[LDA] orthorhombic Ge2SSe [Amm2]: enthalpy of formation = -0.27 eV per atom
[revPBE] GeSb2Se2Te2 [I-4m2] (remark: doubtful: it includes the strain energy of another functional's geometry): enthalpy of formation = 0.02 eV per atom
[PBE+D3(BJ)] trigonal NbReS3Se [P3m1]: enthalpy of formation = -0.72 eV per atom
[MACE-MPA-0 (machine-learned potential)] hexagonal AgInSn2 [P-6m2]: enthalpy of formation = 0.06 eV per atom